{"formula": "BaSiZn", "sg": "P6₃/mmc, No. 194", "xc": "DFT (r2SCAN)", "d_NN(Zn–Si) [Å]": 2.51, "d_NN(Ba–Zn) [Å]": 3.52}
{"formula": "TiTaMoRu", "sg": "F-43m", "xc": "DFT (r2SCAN)", "d_NN(Ta–Mo) [Å]": 2.72, "d_NN(Ti–Mo) [Å]": 2.72, "d_NN(Ti–Ru) [Å]": 2.72}
{"formula": "MoSSe₃W", "sg": "P3m1, No. 156", "xc": "r2SCAN+rVV10", "d_NN(Mo–S) [Å]": 2.43, "d_NN(Mo–Se) [Å]": 2.52, "d_NN(W–Se) [Å]": 2.52}
{"formula": "Sc2Ti4Ge3C3", "sg": "C2/c", "xc": "DFT (r2SCAN)", "d_NN(Ti–C) [Å]": 2.11, "d_NN(Sc–C) [Å]": 2.28, "d_NN(Ti–Ge) [Å]": 2.76}
{"formula": "AtBr₄Cs", "sg": "C2/c, No. 15", "xc": "r2SCAN+rVV10", "d_NN(At–Br) [Å]": 2.74, "d_NN(Cs–Br) [Å]": 3.65}
{"formula": "Ga₃Y", "sg": "R-3m, No. 166", "xc": "DFT (r2SCAN)", "shortest Ga–Ga distance [Å]": 2.61, "d_NN(Y–Ga) [Å]": 2.98}
{"formula": "MoCr4Ga", "sg": "F-43m", "xc": "DFT (r2SCAN)", "shortest Cr–Cr distance [Å]": 2.37, "d_NN(Cr–Ga) [Å]": 2.78, "d_NN(Mo–Cr) [Å]": 2.78}
{"formula": "Fe3Pd4", "sg": "C2/m", "xc": "DFT (r2SCAN)", "d_NN(Fe–Pd) [Å]": 2.56, "shortest Fe–Fe distance [Å]": 2.60}
{"formula": "Ca₂Cu₄GeSb₃", "sg": "P-4m2, No. 115", "xc": "DFT (r2SCAN)", "d_NN(Cu–Sb) [Å]": 2.53, "d_NN(Cu–Ge) [Å]": 2.60, "d_NN(Ca–Sb) [Å]": 3.28}
{"formula": "Ag₂Au₄In₃", "sg": "C2/m, No. 12", "xc": "DFT (r2SCAN)", "d_NN(Au–In) [Å]": 2.71, "d_NN(Ag–In) [Å]": 2.84}
{"formula": "LaNpO₆Sc", "sg": "P-31c, No. 163", "xc": "DFT (r2SCAN)", "d_NN(Np–O) [Å]": 2.06, "d_NN(Sc–O) [Å]": 2.11, "d_NN(La–O) [Å]": 2.46}
{"formula": "HfTa2Ga4", "sg": "I4/mmm", "xc": "DFT (r2SCAN)", "shortest Ga–Ga distance [Å]": 2.56, "d_NN(Ta–Ga) [Å]": 2.73, "d_NN(Hf–Ga) [Å]": 2.81}